Calculated properties

r2SCAN+rVV10 predicts that InCsP [No. 12] has a hole mass (at 7° from a) of 0.41 m_e, a hole mass (along b) of 2.3 m_e and a hole mass (at 7° from the normal to the ab plane) of 4.9 m_e.
r²SCAN gives AgTlSO4 [No. 173] a hole mass (in the ab plane) of 2.6 m_e.
r2SCAN+U+rVV10 predicts that Co5NiO12 [No. 2] has a hole mass (at 5° from the normal to the ab plane) of 1.7 m_e, a hole mass (at 3° from [110]) of 2.6 m_e and a hole mass (at 5° from [1−10]) of 2.9 m_e.
r²SCAN gives Pu2LaRb3O9 [No. 156] a hole mass (in the ab plane) of 16 m_e and a hole mass (along c) of 23 m_e.